Simulation summary

Q: What does TM give for Yb2Co3NiSi4 (C222) (remark: 4f levels left out)?
A: The computed band gap is 0.00 eV.

Task: estimate the r2SCAN meta-GGA result for CaCo2Sb2 (100) (I4/mmm) (slab thickness = 8.5 Å).
Answer: magnetic moment 0.60 μB/atom

Task: estimate the HSE06 hybrid DFT result for the (001) surface of LiCdBO3 (P-1) (16.5 Å film).
Answer: electron affinity 2.67 eV

Task: estimate the DFT-LDA result for Fe4PtNi (110) (Pmmm) (slab thickness = 4.2 Å).
Answer: work function 4.93 eV

Task: estimate the BEEF-vdW result for cubic Cs2NaAlF6 (Fm-3m).
Answer: computed band gap 7.16 eV

Q: What does DFT (PBEsol) give for Ti2TaNbC3 (R3m)?
A: The density of states within about 0.2 eV of the Fermi level is 0.538 states/eV per atom.

Q: What does DFT (PBEsol) give for K2InTiCl6 (R-3)?
A: The volume is 28.7 Å³/atom.

Task: estimate the rVV10 result for a (0001) surface slab of RhPd (t_film ≈ 9 Å, surface ∥ parent {0001}_hex, Ni replacing the outermost Pd).
Answer: magnetic moment 0.62 μB/atom